[DFT-r2SCAN] Zn2Co3O8 in P4332: magnetic moment = 0.00 μB per atom
[r2SCAN+rVV10] orthorhombic Nd3NSe3 in Pnma, #62 (remark: 4f moments left out): magnetic moment = 0.00 μB per atom
[DFT-r2SCAN] rock-salt ScBi in Fm-3m: magnetic moment = 0.00 μB per atom
[DFT-r2SCAN] hexagonal Zr10Ir3Pt3 in P-62m, #189: magnetic moment = 0.00 μB per atom